DFT results

## Cr1 Ge1 Ru2 (space group Fm-3m)
r²SCAN results
average second-order on-site IFC of Ru atoms: 235 N/m
average second-order on-site IFC of Cr atoms: 208 N/m
average second-order on-site IFC of Ge atoms: 175 N/m

## Si2 Zr1 (space group Pnma)
r²SCAN results
average second-order on-site IFC of Zr atoms: 204 N/m
average second-order on-site IFC of Si atoms: 147 N/m